First-principles data

crystal & system & theory & remark & result \\
\hline
a Si vacancy near the interface of Al2O3 on 4H-SiC(0001) & 5.9 Å into the 4H-SiC from interface 1, the Si face, (0001), of 4H-SiC against Al2O3, at a site bonded to 4 C, Fermi level at the VBM of 4H-SiC, against Si & r²SCAN & one site in one model; not checked against measurements & formation energy of the -1 charge state 8.59 eV; formation energy of the -2 charge state 10.60 eV; formation energy of the -3 charge state 12.93 eV; formation energy of the -4 charge state 15.73 eV \\
interstitial H near the interface of SiO2 on Si(110) & 0.3 Å into the Si from interface 1, bonded to 1 Si at charge +1, bonded to 1 Si at charge -1, Fermi level at the VBM of Si, against H2 molecules & HSE06 & one site in one model; its rebonding leaves an atom further out short of a bond; not checked against measurements & formation energy of the 0 charge state 1.49 eV \\
OH adsorbed on Ir(111) precovered with 2.9 PF3 per nm² & 1.03 nm² cell & optB88-vdW//rev-vdW-DF2 & the same calculation in rev-vdW-DF2 missed its lab check on clean surfaces & formation energy w.r.t. H$_2$O(g) + H$_2$(g) 0.17 eV; ΔΔE_ads vs. clean surface (positive = weaker binding) -0.01 eV \\
Me-amd adsorbed on Al-terminated Ni2Al3(10-11) & Me-amd: N,N'-dimethylacetamidinate & r2SCAN+rVV10//rev-vdW-DF2 & the same calculation in rev-vdW-DF2 missed its lab check & formation energy (gas-phase references: CH$_4$, NH$_3$, H$_2$) 2.29 eV \\
interstitial O in a-InGaZnO$_4$ cooled at a rate of 3 K ps⁻¹ & at a site where it rests at charge 0 as a peroxide ion, with O bonded to In at 2.19 Å, In at 2.22 Å, Zn at 2.26 Å, and O bonded to Ga at 2.10 Å, Zn at 2.11 Å, Fermi level at the conduction band minimum, against ½O2 & HISS & a learned potential made the glass; not checked against measurements, and a related check on crystals missed; a single hole may be bound too weakly; one site in one model & energy required to form the defect in charge state -1 -0.44 eV \\
CH$_2$CHCHC on (010)-oriented NiSi with a mixed Ni/Si terminating layer (crystal axes chosen so that b < a < c) & - & optB88-vdW//rev-vdW-DF2 & the same calculation in rev-vdW-DF2 missed its lab check & formation energy w.r.t. CH$_4$(g) + H$_2$(g) 3.43 eV \\
cyclic CH(O)CH$_2$CH$_2$CHCHCH$_2$CH$_2$CH adsorbed on the Rh(100) surface & - & optB88-vdW//rev-vdW-DF2 & the same calculation in rev-vdW-DF2 missed its lab check & formation energy (gas-phase references: H$_2$O, CH$_4$, H$_2$) 6.43 eV \\
V_O near the interfaces of a ZrO$_2$/SiO$_2$ bilayer on Si(001) & 0.1 Å into the amorphous ZrO2 from interface 3, the second interface of SiO2 with ZrO2, at a site bonded to 1 Si + 2 Zr, Fermi level at the VBM of Si, against O2 molecules & r²SCAN & one site in one model; a lower structure may be missing; not checked against measurements & formation energy of the +2 charge state 5.75 eV \\
interstitial H near the interface of Si4O5N2 on Si(001) & 8.2 Å into the Si from interface 2, bonded to 2 Si at charge +1, bonded to 1 Si at charge -1, Fermi level at the VBM of Si, against H2 molecules & HISS & one site in one model; its depth differs with its charge; not checked against measurements & formation energy of the -1 charge state 2.83 eV \\
self-trapped holes (a peroxide at charge +2) in amorphous Ga-Zn oxide (Ga:Zn = 1:5) & on atoms within a few Å of an O site at the top of the valence band, originally bonded to Ga at 1.89 Å, Zn at 2.02 Å, Zn at 2.08 Å, Zn at 2.16 Å, Fermi level at the conduction band minimum, against the perfect film & DD-PBE0 & a learned potential made the glass; not checked against measurements, and a related check on crystals missed; one site in one model & energy required to form the defect in charge state +2 3.88 eV \\
COOH adsorbed on Ru(10-15) precovered with 1.2 chd per nm² & 1.69 nm² cell, chd: 1,3-cyclohexadiene & optB88-vdW//rev-vdW-DF2 & the same calculation in rev-vdW-DF2 missed its lab check on clean surfaces & formation energy (gas-phase references: H$_2$O, CH$_4$, H$_2$) 0.74 eV \\
atomic H coadsorbed with a pre-existing I adlayer (5.9 atoms nm⁻²) on Si-terminated Mo$_3$Si(110) & 1.35 nm² cell & RPBE//rev-vdW-DF2 & the same calculation in rev-vdW-DF2 missed its lab check on clean surfaces & E$_{form}$ (ref. H$_2$(g)) 0.12 eV; ΔΔE_ads vs. clean surface (positive = weaker binding) 0.06 eV \\